We ran hybrid DFT (HSE06) on a zinc dopant on an aluminum site paired with a lithium dopant on an aluminum site (Zn_Al–Li_Al) in wurtzite AlN (space group P63mc) (charge 0, spin 3/2, about Cs symmetry, nucleus: Al with 4 N at 1.87 to 1.89 Å, 1.89 Å from the atom with the most spin, mean of 2 alike, the lower in isotropic coupling's size of 2 such) (remark: the isotropic part lacks core polarization) and found that its ²⁷Al principal hyperfine constant A_ii (smallest in magnitude) is -8.12 MHz, its intermediate-magnitude principal value of the ²⁷Al hyperfine tensor is -9.14 MHz and its ²⁷Al principal hyperfine constant A_ii (largest in magnitude) is -9.29 MHz.
When an yttrium dopant on an aluminum site paired with a silicon dopant on an aluminum site (Y_Al–Si_Al) in α-Al2O3 (charge 0, spin 1/2, about C3 symmetry, nucleus: Al with 6 O at 1.77 to 2.11 Å, 2.91 Å from the atom with the most spin, mean of 3 alike) is calculated with hybrid DFT (HSE06) (remark: this charge is never the stable one; the isotropic part lacks core polarization), the ²⁷Al principal hyperfine constant A_ii (smallest in magnitude) is -2.76 MHz, the intermediate-magnitude principal value of the ²⁷Al hyperfine tensor is -4.15 MHz and the ²⁷Al principal hyperfine constant A_ii (largest in magnitude) is -4.73 MHz.